Computed values

Compound, Space group, System, Theory, Result
Zr4FeGa, P4/mcc, -, PBEsol, density of states within about 0.4 eV of the Fermi level 1.260 states/eV per atom; shear modulus (Hill average) 19.33 GPa; Young's modulus (Hill average) 54.86 GPa; elastic constant C11 169.7 GPa; elastic constant C12 107.1 GPa; elastic constant C13 80.56 GPa
Ti4C3Bi, P63/mmc, "substitutional N impurity at the C site (N_C) (site 1 of 2), 16.7% N substitution", PBEsol, density of states within about 0.4 eV of the Fermi level 0.499 states/eV per atom
Ti2MoAlC2, P63mc, -, rev-vdW-DF2, density of states within about 0.4 eV of the Fermi level 0.354 states/eV per atom
Co3Ag2Cu3, Cm, "neutral vacant Cu site (Va_Cu) (next to 2 Ag, 6 Co and 4 Cu), 24-site supercell", PBEsol, density of states within about 0.4 eV of the Fermi level 1.093 states/eV per atom; spin polarisation near the Fermi level -68.71 %; net spin moment of the cell 15 μB; largest spin moment on one atom 1.702 μB
TiPdGe, P-62m, -, LDA, density of states within about 0.4 eV of the Fermi level 0.663 states/eV per atom
Y2Pd4CuGa3, P-4m2, -, HSE06, density of states within about 0.4 eV of the Fermi level 0.431 states/eV per atom
Sn2Si5C6Ge, Cm, "substitutional Ga impurity at the Si site (Ga_Si) (site 2 of 5), 10% Ga substitution", optB88-vdW, density of states within about 0.4 eV of the Fermi level 0.041 states/eV per atom
L12 VRh3, -, -, WC, density of states within about 0.4 eV of the Fermi level 0.756 states/eV per atom
CaLaPt4, F-43m, "substitutional Au impurity at the Pt site (Au_Pt), 1 in every 16 substituted", LDA, density of states within about 0.4 eV of the Fermi level 0.560 states/eV per atom
cementite (Fe3C), -, -, r2SCAN, density of states within about 0.4 eV of the Fermi level 0.580 states/eV per atom; spin polarisation near the Fermi level -39.57 %; largest spin moment on one atom 2.532 μB
Cu2In3Ga, P-4m2, "neutral In-on-Ga antisite defect (In_Ga), 24-site supercell", HSE06, density of states within about 0.4 eV of the Fermi level 0.266 states/eV per atom
Sc3NiGa3Ge2, P31m, -, r2SCAN-L, density of states within about 0.4 eV of the Fermi level 0.488 states/eV per atom
HfGaAl2, I4/mmm, "substitutional Cd impurity at the Al site (Cd_Al), 1 in every 18 substituted", PBEsol, density of states within about 0.4 eV of the Fermi level 0.335 states/eV per atom
CaIrAl4Si2, P4/mmm, "substitutional Pb impurity at the Si site (Pb_Si), 1 in every 8 substituted", PBEsol, density of states within about 0.4 eV of the Fermi level 0.231 states/eV per atom
Cu3SbSe4, I-42m, "In substituting for Sb, 1 in 4", r2SCAN, density of states within about 0.4 eV of the Fermi level 0.401 states/eV per atom
NbRhNi2, P4/mmm, -, HISS, density of states within about 0.4 eV of the Fermi level 0.338 states/eV per atom
Ti4NiC2, Cmcm, "Mn substituting for Ni, 1 in 6", r2SCAN, density of states within about 0.4 eV of the Fermi level 0.542 states/eV per atom
CaPtSn, P31m, "substitutional Zn impurity at the Sn site (Zn_Sn), 1 in every 9 substituted", r2SCAN, density of states within about 0.4 eV of the Fermi level 0.431 states/eV per atom
A15 V3Sn, -, -, TM, density of states within about 0.4 eV of the Fermi level 1.335 states/eV per atom
SrNi4O8, R-3m, -, AM05, density of states within about 0.4 eV of the Fermi level 0.687 states/eV per atom; spin polarisation near the Fermi level 41.82 %; largest spin moment on one atom 0.873 μB
Zr3TaCr8, Cm, "substitutional Y impurity at the Zr site (Y_Zr) (next to 12 Cr, 3 Ta and 1 Zr), 1 in every 9 substituted", HSE06, density of states within about 0.4 eV of the Fermi level 0.456 states/eV per atom
TaWMoSi6, I4mm, "neutral vacant Si site (Va_Si) (next to 4 Mo, 5 Si and 1 W), 36-site supercell", HSE06, density of states within about 0.4 eV of the Fermi level 0.253 states/eV per atom
Ba2Mg17, R-3m, "substitutional Sr impurity at the Ba site (Sr_Ba), 1 in every 4 substituted", PBEsol, density of states within about 0.4 eV of the Fermi level 0.514 states/eV per atom
Ti3VC2P2, P3m1, "neutral vacant C site (Va_C) (next to 6 Ti), 32-site supercell", PBEsol, density of states within about 0.4 eV of the Fermi level 0.469 states/eV per atom